DFT results

sodium niobate in Cc was studied in HSE06, where its calculated band gap equals 5.23 eV. Experiment gives NaNbO3 (Pbcm) a band gap of 3.4 eV (photoconductivity). a (311)-oriented YScRu<sub>2</sub> surface in Fm-3m was studied in r²SCAN, where its surface energy equals 1.69 J/m². Within r2SCAN+D4, Bi<sub>3</sub>S<sub>4</sub> in R-3m is found to have a volume of 26.4 Å³ per atom. The (102) surface of CaIrSi in Pnma was studied in GGA-PBEsol, where its surface energy equals 1.16 J/m². NaCl-type scandium phosphide was studied in r2SCAN+rVV10, where its magnetic moment equals 0.00 μB per atom. CaYO<sub>2</sub> in R-3m was studied in r²SCAN, where its volume equals 13.7 Å³ per atom. W<sub>4</sub>Sb(N<sub>2</sub>)(N<sub>3</sub>)<sub>23</sub> in P1 (no spin) was studied in HSE06+D3, where its density equals 2.74 g/cm³. Gd<sub>8</sub>Si<sub>4</sub>O<sub>19</sub> in P1 was studied in r²SCAN (remark: the magnetic order is undecided), where its largest atomic moment equals 6.88 μB, its magnetisation equals 0.20 T and its lead of parallel spins over the best other order equals -2 meV per magnetic atom. CsAgPH in Pnma was studied in r²SCAN, where its magnetic moment equals 0.00 μB per atom. zinc blende mercury selenide in F-43m was studied in r2SCAN+rVV10, where its formation energy equals -0.23 eV per atom. In experiments on it, the formation enthalpy is -10.4 kcal/mol (298 K). MgIn<sub>4</sub> in I4/mmm was studied in r2SCAN+rVV10, where its volume equals 24.4 Å³ per atom. Within r²SCAN, PtAg in P4/mmm is found to have a formation energy of 0.02 eV per atom. Within r²SCAN, AgGaSi<sub>3</sub>H<sub>2</sub>Cl<sub>3</sub> in C2/m is found to have a density of 3.00 g/cm³, an energy above competing phases of 72 meV/atom and a cohesive energy of 3.30 eV/atom. a (110)-oriented Be<sub>2</sub>SnSiAs<sub>4</sub> surface in Pc was studied in r²SCAN (remark: may be polar), where its surface energy equals 0.78 J/m². Within r²SCAN, the (110) surface of Co2ZrIn in Fm-3m is found to have a work function of 4.27 eV. Li<sub>2</sub>BeNb<sub>2</sub>O<sub>5</sub> in R3m was studied in r²SCAN, where its density equals 5.29 g/cm³, its energy above competing phases equals 47 meV/atom and its cohesive energy equals 6.04 eV/atom. Na<sub>8</sub>HgTe<sub>4</sub> in P4/mmm was studied in G0W0 with spin-orbit coupling, where its calculated band gap equals 2.09 eV. Within r²SCAN, Ba<sub>3</sub>PdRu<sub>2</sub>O<sub>9</sub> in P6<sub>3</sub>/mmc is found to have a formation energy of -1.93 eV per atom. a (100)-oriented KPtGa<sub>6</sub> surface in P4/mmm was studied in GGA-PBEsol, where its surface energy equals 0.78 J/m². Ho<sub>2</sub>ScHfRe<sub>4</sub>Os<sub>4</sub> in P3m1 was studied in r²SCAN, where its shear modulus equals 63 GPa and its Young's modulus equals 174 GPa. LaNb<sub>3</sub>O<sub>9</sub> in P-3c1 was studied in r²SCAN, where its magnetic moment equals 0.00 μB per atom. a (001)-oriented La<sub>2</sub>Ni<sub>2</sub>Zn surface in Immm (no spin) was studied in r²SCAN, where its surface energy equals 0.94 J/m². Ta2Mo2O11 in R-3m was studied in r²SCAN, where its calculated least direct gap equals 3.10 eV. Fe<sub>2</sub>RhBO<sub>6</sub> in P2<sub>1</sub>/c was studied in r2SCAN+U, where its formation energy equals -1.76 eV per atom.